Crystal, Method, Remark, Result
Pm-3m YPd3(111) on P63/mmc WSe2(0001), r2SCAN+rVV10, this method failed a lab check: work of separation, ideal work of separation (W_sep) 1.12 J/m2
cubic lanthanum dihydride (111)/cubic calcium (111) junction, r2SCAN+rVV10, -, ideal work of separation (W_sep) 1.27 J/m2; shortest interatomic distance across the interface 2.31 Å; work function difference (film minus the substrate) -0.452 eV
body-centered cubic molybdenum (110)/t-ZrO₂ (100) junction, r2SCAN+rVV10, this method failed a lab check: work of separation, ideal work of separation (W_sep) 1.96 J/m2
cubic aluminum phosphide (100)/orthorhombic SrCaGe (001) junction, r2SCAN+rVV10, -, ideal work of separation (W_sep) 1.63 J/m2; shortest interatomic distance across the interface 2.32 Å; interfacial dipole shift 2.46 eV
cubic YIr₂ (100)/B1 cadmium oxide (100) junction, r2SCAN+rVV10, this method failed a lab check: work of separation, ideal work of separation (W_sep) 2.11 J/m2
P63/mmc Zr(0001) on R-3m NaLuS2(10-14), r2SCAN+rVV10, this method failed a lab check: work of separation, ideal work of separation (W_sep) 1.38 J/m2
"face-centered cubic platinum (100)/cubic LuMg (100) junction, coincidence cell 2", r2SCAN+rVV10, -, ideal work of separation (W_sep) 5.55 J/m2; shortest interatomic distance across the interface 2.51 Å; work function difference (film minus the substrate) 2.60 eV
L12 VRh₃ (100)/tetragonal yttrium disilicide (001) junction, r2SCAN+rVV10, -, ideal work of separation (W_sep) 5.79 J/m2; shortest interatomic distance across the interface 2.33 Å; work function difference (film minus the substrate) 0.257 eV
"face-centered cubic gold (111)/titanium dioxide (101) [I4₁/amd] junction, coincidence cell 2", r2SCAN+rVV10, this method failed a lab check: work of separation, ideal work of separation (W_sep) 0.559 J/m2
orthorhombic lanthanum rhodate (001)/cubic aluminum arsenide (110) junction, r2SCAN+rVV10, -, ideal work of separation (W_sep) 2.50 J/m2; shortest interatomic distance across the interface 1.81 Å; interfacial dipole shift -1.11 eV
P6/mmm AlB2(0001) on P6/mmm BaAg5(0001), r2SCAN+rVV10, -, ideal work of separation (W_sep) 2.32 J/m2; shortest interatomic distance across the interface 2.27 Å; work function difference (film minus the substrate) 2.92 eV
Pm-3m NdCd(110) on C2/m Al2O3(100), r2SCAN+rVV10, this method failed a lab check: work of separation, ideal work of separation (W_sep) 0.725 J/m2
"orthorhombic cadmium diphosphide (100)/kesterite-type CZTS (001) junction, coincidence cell 3", r2SCAN+rVV10, -, ideal work of separation (W_sep) 1.22 J/m2; shortest interatomic distance across the interface 2.24 Å; interfacial dipole shift 0.261 eV
trigonal barium zincate (0001)/hexagonal molybdenum ditelluride (0001) junction, r2SCAN+rVV10, -, ideal work of separation (W_sep) 0.457 J/m2; shortest interatomic distance across the interface 2.81 Å; interfacial dipole shift 0.112 eV
"cubic cadmium sulfide (110)/orthorhombic potassium sulfate (100) junction, coincidence cell 2", r2SCAN+rVV10, -, ideal work of separation (W_sep) 0.364 J/m2; shortest interatomic distance across the interface 2.23 Å; interfacial dipole shift 1.44 eV
B2 TbZn (100)/tetragonal yttrium disilicide (001) junction, r2SCAN+rVV10, -, ideal work of separation (W_sep) 2.87 J/m2; shortest interatomic distance across the interface 2.67 Å; work function difference (film minus the substrate) -1.33 eV